At the LDA level, a neutral missing N atom (V_N) (site 1 of 8) in Ge5SiN8 in Pm, #6 (28-atom cell, from the pure elements) (remark: doubtful: it includes the strain energy of another functional's geometry) shows a formation energy E_f of 3.12 eV.